{"compound": "BaZnSn2F8", "space_group": "#2", "method": "r2SCAN+rVV10 shifted to the HSE06 gap", "589 nm refractive index along an indicatrix axis inclined at 14° to b": 1.74, "refractive index n at 25° from [100] (λ = 589 nm)": 1.77, "589 nm refractive index for polarization 7° off the c-axis": 1.85}